LAK on r²SCAN geometries gives a Zn atom (bonded to 4 O; 2.42 Å from the defect) at an O vacancy holding two H (charge +2; as one H on metal and a hydroxyl; the missing O was bonded to 1 Ga and 3 Zn; nearest metals Zn at 1.8 Å, Zn at 1.9 Å, Zn at 2.7 Å, Ga at 3.1 Å and In at 3.4 Å) in InGaZnO$_{4}$ with an amorphous structure (remark: such values missed their lab check; a learned potential made the glass) an electric quadrupole interaction constant C_Q(⁶⁷Zn) of 14.6 MHz.